{"formula": "Sr2Al3Sn", "sg": "R-3m, no. 166", "case": "Na at the Sr position, 1 in 8", "xc": "PBEsol", "ΔE_sub [eV]": 1.05}
{"formula": "Y6PtIn2", "sg": "P-62m", "case": "Ta substituting for Y (14-fold site), 1 in 18", "xc": "PBEsol", "ΔE_sub [eV]": 1.41}
{"formula": "NiAu3", "sg": "P4/mmm, no. 123", "case": "Ag at the Au position (next to 12 Au), 1 in 24", "xc": "r2SCAN+SOC", "remark": "doubtful: it includes the strain energy of another functional's geometry", "ΔE_sub [eV]": -0.20}
{"formula": "fluorite-type PtSn2", "case": "Zr at the Sn position, 1 in 16", "xc": "HSE06", "remark": "doubtful", "ΔE_sub [eV]": -1.45}